{"compound": "ordered Cd0.25Hg0.75Te", "space_group": "I-42m", "system": "+2.25% shear strain between [001] and [110]", "method": "r2SCAN", "remark": "without LO-TO splitting", "highest phonon wavenumber at q = 0 (without LO–TO splitting) [1/cm]": 146}
{"compound": "Zn7MgSSe7", "space_group": "P3m1", "method": "PET-OMAD-S (machine-learned potential)", "remark": "without LO-TO splitting", "highest phonon wavenumber at q = 0 (without LO–TO splitting) [1/cm]": 335}